Cd1 Mg1 S3 Zn1 (space group P3m1) by PBEsol => elastic stiffness coefficient c13 45.06 GPa, elastic stiffness coefficient c33 113.4 GPa, elastic stiffness coefficient c44 17.11 GPa, Poisson's ratio from the Hill-averaged bulk and shear moduli 0.355, polycrystalline longitudinal elastic wave velocity v_l 4.981 km/s, shear sound speed (polycrystalline) 2.364 km/s
CoAuAl2 (space group Fm-3m) by EAM (force field) => elastic stiffness coefficient c11 15.68 GPa, elastic stiffness coefficient c12 72.67 GPa, elastic stiffness coefficient c44 32.19 GPa
ThCr2Si2-type BaCu2S2, +3% biaxial strain in (001), no Poisson relaxation by PBEsol => calculated minimum vertical band gap 0.337 eV; vs measured: unstrained BaCu2S2 (α, Pnma): band gap 2.3 eV
wurtzite cadmium telluride by LDA => total energy per atom referenced to the zinc-blende (B3) structure 4.49 meV per atom